Al6NPAs4 in Pm, no. 6 by MACE-MPA-0 (machine-learned potential) -> mean atomic volume 20.4 Å³ per atom